DFT (PBEsol) predicts that intermetallic Cd3AgZn4 (Im-3m, #229) has a volume of 17.0 Å³/atom. DFT (PBE) gives Hg substituting for Tl in tetragonal TlInTe2 (I4/mcm) (1 in 8) a lattice constant a of 8.665 Å, a lattice constant c of 7.292 Å, a mean distance from the doped site to its 10 nearest neighbours of 3.620 Å and a change in volume per atom of -1.028 %. DFT-LDA predicts that a monoclinic sodium nickel oxide(100) slab (5.0 Å film) has an electron affinity of 6.58 eV. DFT (PBEsol) gives A-type scandium oxide a lattice constant a of 3.362 Å, a lattice constant c of 5.550 Å, a density of 4.215 g/cm³, a mean distance to the nearest neighbour of 2.097 Å and a shortest distance between two atoms of 2.025 Å. Experimentally, Sc2O3 (Ia-3) has a density of 3.86 g/cm³ (calculated theoretical (pore-free) density).